Computed values

We ran HSE06 on r²SCAN geometries on Sb_Ge at the 90° Shockley partial in Ge (#227) (Burgers vector 1/6⟨112⟩, line along ⟨110⟩, glide plane (111), core structure: glide set, with the double-period reconstruction, one defect per 16.1 Å of line) (remark: the same calculation in r2SCAN missed its lab check in Si; an electronic state is unsure) and found that its binding energy to the dislocation in charge state +1 (positive = attractive) is 0.21 eV.

When substitutional Os on the Ir site at the 1/2⟨110⟩ 60° dislocation in Ir (#225) (slip vector 1/2⟨110⟩ on (111), line sense along ⟨110⟩, one defect per 8.1 Å of dislocation length) is calculated with RPBE on PBEsol geometries (remark: the same calculation in r2SCAN missed its lab check in other metals), the segregation energy to the dislocation, sign chosen so that positive means attraction is 0.04 eV.

We ran PBEsol on substitutional Sn on the Ru site at a prismatic ⟨a⟩ edge dislocation in Ru (#194) (b = 1/3⟨11-20⟩, line direction [0001], slip plane (1-100), one defect per 8.5 Å of dislocation line) (remark: the same calculation in r2SCAN missed its lab check in other metals) and found that its segregation energy to the dislocation, sign chosen so that positive means attraction is 1.99 eV.

We ran r²SCAN on P_Si at the Si core of the basal-plane 30° Shockley partial dislocation in SiC (#186) (4H polytype, Burgers vector 1/3⟨1-100⟩, line along ⟨11-20⟩, glide plane (0001), core structure: glide set, with its core atoms paired along the line, one defect per 12.3 Å of line) (remark: this method missed its lab check in Si) and found that its binding energy to the dislocation (positive = attractive) at a Fermi level 0.44 eV above the VBM is 0.77 eV and its binding energy to the dislocation (positive = attractive) at a Fermi level 2.44 eV above the VBM is 0.77 eV.

When interstitial H at the As core of the 30° Shockley partial in GaAs (F-43m) (Burgers vector 1/6⟨112⟩, line along ⟨110⟩, glide plane (111), core structure: glide set, with its core atoms paired along the line, one defect per 16.0 Å of line) is calculated with HSE06 on r²SCAN geometries (remark: the same calculation in r2SCAN missed its lab check in Si; includes the potential of a charged line, which depends on the cell), the dislocation binding energy with the Fermi level at the middle of the band gap, positive if attractive, defect charge +1 in the bulk and -1 at the dislocation core is 1.34 eV and the binding energy to the dislocation in charge state -1 (positive = attractive) is 1.81 eV.

When Ti replacing Si at the 90° Lomer dislocation in Si (#227) (Burgers vector 1/2⟨110⟩, line along ⟨110⟩, glide plane (001), core structure: 5/7 ring, one defect per 15.4 Å of line) is calculated with r²SCAN (remark: this method missed its lab check; the crystal between the cell's cores is strongly sheared), the binding energy to the dislocation in charge state 0 (positive = attractive) is 1.32 eV.

When Sn on Ga's site at the threading screw (c-type) dislocation in GaN (P63mc) (Burgers vector [0001], line along [0001], lowest core structure found, one defect per 10.4 Å of line) is calculated with r²SCAN (remark: this method missed its lab check in Si), the binding energy to the dislocation (positive = attractive) at a Fermi level 1.02 eV above the VBM is 0.60 eV and the binding energy to the dislocation (positive = attractive) at a Fermi level 2.25 eV above the VBM is 1.17 eV.

When Si on In's site at the In core of the 30° Shockley partial in InP (F-43m) (Burgers vector 1/6⟨112⟩, line along ⟨110⟩, glide plane (111), core structure: glide set, with its core atoms paired along the line, one defect per 16.7 Å of line) is calculated with dielectric-dependent r²SCAN hybrid on r²SCAN geometries (remark: the same calculation in r2SCAN missed its lab check in Si; includes the potential of a charged line, which depends on the cell), the binding energy to the dislocation in charge state +1 (positive = attractive) is 0.74 eV.

When interstitial Ni at the core of the 30° Shockley partial dislocation with P core atoms in GaP (gallium phosphide) (#216) (Burgers vector 1/6⟨112⟩, line along ⟨110⟩, glide plane (111), core structure: glide set, with its core atoms paired along the line, one defect per 15.4 Å of line) is calculated with r²SCAN (remark: this method missed its lab check in Si; includes the potential of a charged line, which depends on the cell), the binding energy to the dislocation (positive = attractive) at a Fermi level 0.29 eV above the VBM is 0.70 eV and the binding energy to the dislocation (positive = attractive) at a Fermi level 1 eV above the VBM is 0.96 eV.

We ran RPBE on PBEsol geometries on substitutional Mg on the Ti site at a prismatic ⟨a⟩ edge dislocation in Ti (#194) (b = 1/3⟨11-20⟩, line direction [0001], slip plane (1-100), one defect per 9.2 Å of dislocation line) (remark: the same calculation in r2SCAN missed its lab check in other metals) and found that its segregation energy to the dislocation, sign chosen so that positive means attraction is 0.25 eV.

When substitutional Re on the Rh site at the 1/2⟨110⟩ 60° dislocation in Rh (#225) (slip vector 1/2⟨110⟩ on (111), line sense along ⟨110⟩, one defect per 8.0 Å of dislocation length) is calculated with PBEsol (remark: the same calculation in r2SCAN missed its lab check in other metals), the segregation energy to the dislocation, sign chosen so that positive means attraction is 0.16 eV.

When In on Al's site at the threading mixed (a+c) dislocation in AlN (P63mc) (Burgers vector 1/3⟨11-23⟩, line along [0001], glide plane (1-100), lowest core structure found, one defect per 10.0 Å of line) is calculated with HSE06 on r²SCAN geometries (remark: the same calculation in r2SCAN missed its lab check in Si; may not be converged with the cell's size), the binding energy to the dislocation (positive = attractive) at a Fermi level 1.35 eV above the VBM is 1.47 eV and the binding energy to the dislocation (positive = attractive) at a Fermi level 4.15 eV above the VBM is 2.59 eV.

When aluminum replacing copper at the pure edge (1/2)⟨110⟩ dislocation in Cu (#225) (slip vector 1/2⟨110⟩ on (111), line sense along ⟨112⟩, one defect per 8.7 Å of dislocation length) is calculated with RPBE on PBEsol geometries (remark: the same calculation in r2SCAN missed its lab check), the segregation energy to the dislocation, sign chosen so that positive means attraction is 0.09 eV.

When Zn on W's site at the ⟨100⟩ edge dislocation in W (Im-3m) (Burgers vector ⟨100⟩, line along ⟨011⟩, glide plane (011), one defect per 8.9 Å of line) is calculated with PBEsol (remark: the same calculation in r2SCAN missed its lab check), the segregation energy to the dislocation, sign chosen so that positive means attraction is 1.70 eV.

We ran r²SCAN on RPBE geometries on Re on Co's site at the basal ⟨a⟩ edge dislocation in Co (P63/mmc) (Burgers vector 1/3⟨11-20⟩, line along ⟨1-100⟩, glide plane (0001), one defect per 8.7 Å of line) (remark: this method missed its lab check in other metals; relaxed with another moment than this method's; this method wrongly puts fcc cobalt below hcp) and found that its segregation energy to the dislocation, sign chosen so that positive means attraction is 0.12 eV.